BaSrZr2O6 [Imm2]
functional: DFT-r2SCAN
energy of formation: -3.58 eV per atom

BaSn(BO3)2 [No. 148]
functional: DFT-PBE
energy of formation: -2.39 eV per atom